First-principles data

O3-type NaCrS₂, temperature: 600 K; r2SCAN; median heat-carrier speed in the most thermally conductive direction 2.4 km/s; median phonon scattering time for heat-carrying modes in the direction of best heat conduction 2.4 ps
FeAs₄ [C2/m]; r2SCAN + spin-orbit coupling (remark: The undoped crystal's own electrons and holes change the coefficient by 10 μV/K or more up to 10¹⁸ per cm³ at 300 K, up to 10¹⁹ at 600 K and up to 10²⁰ at 900 K, and the second set's often at heavier doping and lower temperature too. Those values hang on the gap, and on giving electrons and holes the same relaxation time. r2SCAN usually makes a gap too narrow. HSE06 gives these bands a gap of 0.66 eV); Seebeck coefficient along the maximum-conductivity direction at zero doping and T = 300 K 336 uV/K; Seebeck coefficient along the maximum-conductivity direction at zero doping and T = 600 K 247 uV/K; Seebeck coefficient along the maximum-conductivity direction at zero doping and T = 900 K 178 uV/K; undoped Seebeck coefficient along the second-best conducting direction at 300 K -167 uV/K; undoped Seebeck coefficient along the second-best conducting direction at 600 K -166 uV/K; undoped Seebeck coefficient along the second-best conducting direction at 900 K -214 uV/K
Cd₂GeAs₄ [Pnma]; r2SCAN; first moment of the normalized cadmium partial phonon density of states 91 1/cm; first moment of the normalized germanium partial phonon density of states 188 1/cm; first moment of the normalized arsenic partial phonon density of states 167 1/cm
Cr₂UO₆ [P3̄1m], temperature: 600 K; r2SCAN+U; median mean free path of heat-carrying phonons 38 nm; median group velocity of heat-carrying phonons 3.3 km/s; median lifetime of heat-carrying phonons 9.3 ps